Zr3InCN (P-3m1)
functional: r²SCAN
bulk elastic modulus: 155 GPa

Sc5Rh4Si6 (Immm)
functional: r²SCAN
bulk elastic modulus: 140 GPa

Ga4AgPtY2 (Amm2, orthorhombic)
functional: r²SCAN
bulk elastic modulus: 105 GPa

ZnPt9Co2 (P4/mmm, tetragonal)
functional: r²SCAN
bulk elastic modulus: 241 GPa

RuSc2BiO8 (Cmmm, orthorhombic)
functional: r²SCAN
bulk elastic modulus: 178 GPa

C6H14N4 (C2/c, monoclinic)
functional: r²SCAN+rVV10
bulk elastic modulus: 12 GPa

BaPd2GaAl (P4/nmm)
functional: r²SCAN
bulk elastic modulus: 57 GPa

SnGa2Mg3 (P4/mmm, tetragonal)
functional: r²SCAN
bulk elastic modulus: 52 GPa